First-principles data

Within r2SCAN+rVV10, cubic diamond (C) is found to have a theoretical least direct gap of 5.90 eV. When it is measured, the smallest direct gap is 7.3 eV (diamond, 298 K).
Sc2WFeOs4B2 [P4/mbm, no. 127] was studied in r²SCAN (remark: the magnetic order is undecided), where its magnetic moment equals 0.00 μB/atom.
Within HSE, Ba2CuO3 [Immm] is found to have a formation energy of -2.01 eV/atom.
Within r2SCAN+U, NaFe2CrOF8 [Pnma, no. 62] is found to have a volume of 12.4 Å³/atom.